DFT results

Formula & Space group & Case & Theory & Result \\
\hline
Al5As2Sb3 & I-4m2 & +1% biaxial strain in the (001) plane & SevenNet-l3i5 (machine-learned potential) & lowest optical phonon at the zone centre (negative if imaginary) 48.51 cm⁻¹ \\
HfSi$_3$O$_8$ & P3m1, #156 & lattice parameters set to GeSi$_3$O$_8$ values & DFT (r2SCAN) & mean distance to the nearest neighbour 1.582 Å; mean distance from the Hf site to its 4 nearest neighbours 1.838 Å \\
ordered SiS$_{0.5}$Se$_{1.5}$ & C2, #5 & - & HSE06+D3(BJ) & computed smallest direct gap 3.451 eV \\
BiNbSe$_4$ & Cmmm, #65 & - & DFT-PBE & formation energy -0.35 eV/atom \\
ordered Ga$_{0.8}$Al$_{0.2}$N & C2/m, #12 & - & DFT-PBE & volume 9.5 Å³/atom \\
ordered Zr$_{0.25}$Ti$_{0.75}$O$_2$ & P2/m, #10 & - & HSE03 & computed smallest direct gap 3.261 eV \\
ordered Hf$_{0.5}$Zr$_{0.5}$O$_2$ & P-4m2, #115 & (001) plane strained biaxially by -1% & DFT-PBEsol & strain normal to the (001) plane 0.451 % \\
nickel monogermanide & F-43m, #216 & - & revPBE & density of states within about 0.2 eV of the Fermi level 0.544 states/eV per atom; mean Fermi velocity 7.624 10⁵ m/s \\
La2Sc2InGa2N7 & Imm2 & - & DFT (r2SCAN) & formation energy -0.91 eV/atom \\
TaSbO5 & Pmma & - & DFT-PBEsol & formation energy -2.06 eV/atom \\
Pb$_2$SnTiO$_6$ & Fm-3m, #225 & (001) plane strained biaxially by -0.75% & r2SCAN+SOC & hole mass (harmonic mean over directions) 0.528 m_e; energy relative to the unstrained cell 1.502 meV/atom; mean in-plane stress, positive in tension -2.535 GPa \\
Ba3Zr2O7 & I4/mmm & - & DFT-PBEsol & lattice constant a 4.183 Å; lattice constant c 21.72 Å; density 6.172 g/cm³; mean distance to the nearest neighbour 2.252 Å \\
Y$_3$Ag$_2$AuMg$_3$ & Amm2, #38 & - & DFT (r2SCAN) & lattice constant a 4.552 Å; lattice constant b 13.08 Å; lattice constant c 6.984 Å; density 6.007 g/cm³; mean distance to the nearest neighbour 2.887 Å \\
NbMoN2 & P-3m1 & +2.4% biaxial strain in the (10-10) plane & DFT-PBE & volume 10.8 Å³/atom \\
ordered W$_{0.5}$Mo$_{0.5}$Te$_2$ & P2$_1$/m, #11 & under uniaxial strain of +3.6% in the [100] direction & PBE+D3(BJ) & computed band gap 0.00 eV \\
Mg$_2$LaTaO$_6$ & R-3, #148 & (0001) plane strained biaxially by -1% & MACE-MPA-0 (machine-learned potential) & energy relative to the unstrained cell 2.670 meV/atom; mean in-plane stress, positive in tension -3.285 GPa \\